Simulation summary

## amorphous InGaZnO4 of low density (5.24 g/cm³), In atom (bonded to 4 O; to 5 O without the defect; 2.55 Å from the defect) at an O vacancy (charge +2; the missing O was bonded to 2 In and 1 Ga; nearest metals In at 2.4 Å, Ga at 2.5 Å, In at 2.6 Å, Ga at 3.2 Å and In at 3.4 Å)
r2SCAN meta-GGA results
remark: such values missed their lab check, which had only other elements; a learned potential made the glass
quadrupole coupling C_Q of ¹¹⁵In: 335 MHz
field-gradient asymmetry η: 0.30